Ni2CoRu3Si4 (P2/m, no. 10) by PBEsol (remark: doubtful: the cell and its end members may not have kept one structure) → mixing energy relative to NiCo2Si2 and NiRu2Si2 in the Pmma structure -20.28 meV atom⁻¹
Ni2Co3RuSi4 (P2/m) by PBEsol (remark: doubtful: the cell and its end members may not have kept one structure) → mixing energy relative to NiCo2Si2 and NiRu2Si2 in the Pmma structure 3.225 meV atom⁻¹